DFT results

* clean β-Ga₂O₃(010), reaction Ga* + 2 Zn(CH3)2(g) → [2 Zn in Ga's place, with 1 CH3 adsorbed]* + Ga(CH3)3(g) at a top Ga atom (originally bonded to 3 O), 1.37 nm² cell: r2SCAN+rVV10 (remark: not checked against measurements; the surface is metastable, as it has a lower form) reaction energy for the conversion step -2.77 eV
* clean wurtzite ZnO(101̄0) surface, reaction Zn* + HfCl4(g) → [1 Hf in Zn's place, with 2 Cl adsorbed]* + ZnCl2(g) at a top Zn atom (originally bonded to 3 O), 1.34 nm² cell: rev-vdW-DF2//r2SCAN+rVV10 (remark: not checked against measurements) reaction energy for the conversion step -2.62 eV